N2H8AtCl in F-43m, external pressure of 3 GPa / DFT-r2SCAN / lowest optical phonon frequency at Γ (imaginary shown as negative): 98.42 cm^-1 / mean electronic dielectric constant ε_∞: 3.328 / mean long-wavelength refractive index: 1.824 / birefringence n_∥ − n_⊥ relative to the optic axis: 0.000
FeAgNi in I4mm, on the lattice of FeRhNi / DFT (LDA) / net magnetic moment μ: 1.03 μB/atom
half-Heusler LiMgAs / DFT-PBEsol / Voigt-Reuss-Hill Poisson ratio ν_VRH: 0.197 / longitudinal sound speed in the polycrystalline material: 5.711 km/s / transverse wave speed c_T in a polycrystalline solid: 3.509 km/s / θ_D from the mean sound velocity: 429.0 K
CdAlAsTe in R3m / DFT-r2SCAN / C13: 33.15 GPa / C33: 113.6 GPa / C44: 21.76 GPa / Voigt-Reuss-Hill Poisson ratio ν_VRH: 0.296 / longitudinal sound speed in the polycrystalline material: 4.206 km/s / transverse wave speed c_T in a polycrystalline solid: 2.263 km/s
BaCaS2 in P6_3/mmc / WC / volume per atom: 26.7 A^3/atom
ZnLi3 in Pm-3m / DFT-HSE06 / density of electronic states g(E) within roughly 0.2 eV on either side of the Fermi level: 0.358 states/eV per atom / ⟨v_F⟩: 8.932 10⁵ m/s
NaAlAsH in P63mc / DFT-PBEsol / volume per atom: 18.4 A^3/atom
GdLiO2 in R-3m / DFT-r2SCAN / directional harmonic mean hole mass ⟨1/m_h*⟩⁻¹: 1.236 m0 / Hill-averaged shear modulus G_H: 21.84 GPa / E_VRH: 61.06 GPa / C11: 184.7 GPa / C12: 58.91 GPa / C13: 49.74 GPa
AuIn2 in Fm-3m, (110) in-plane biaxial strain of +1% / DFT-PBEsol / lowest optical phonon frequency at Γ (imaginary shown as negative): 111.8 cm^-1
Ba2LiAgP2 in C2/m / AM05 (remark: doubtful) / CBM effective mass: 0.38 m0
Sc2SeTe2 in R-3m / rVV10 / volume per atom: 28.0 A^3/atom
RbMg4SbBi2 in P4/mmm, lattice parameters set to CsMg4SbBi2 values / DFT-r2SCAN / lowest optical phonon frequency at Γ (imaginary shown as negative): 36.41 cm^-1
Si2GeO6 in Cc / DFT (LDA) (remark: doubtful: it includes the strain energy of another functional's geometry) / E_mix (ref. SiO2 and GeO2, both C2/c): 12.59 meV per atom
KCo2P2 in I4/mmm / DFT-r2SCAN / ΔE_f: -0.60 eV/atom
SrPb2Te3 in P-3m1 / DFT-r2SCAN / directional harmonic mean hole mass ⟨1/m_h*⟩⁻¹: 0.266 m0
NbMo in C2/m / r2SCAN+SOC / density of electronic states g(E) within roughly 0.2 eV on either side of the Fermi level: 0.633 states/eV per atom